rock-salt MgO, Sn hopping between interstitial positions, path: the lowest for long-range travel, charge +2 / r²SCAN (remark: not checked against measurements) / migration energy E_m at ΔV/V_0 = -1.5% (hydrostatic) 1.824 eV / migration energy E_m at ΔV/V_0 = +1.5% (hydrostatic) 1.669 eV / activation energy for migration in the most favorable orientation, (001) biaxial strain of -2% 1.537 eV / activation energy for migration in the most favorable orientation, (001) biaxial strain of +2% 1.202 eV / diffusion barrier for the most favourable orientation under uniaxial [110] loading, strain -1% 1.755 eV / diffusion barrier for the most favourable orientation under uniaxial [110] loading, strain +1% 1.582 eV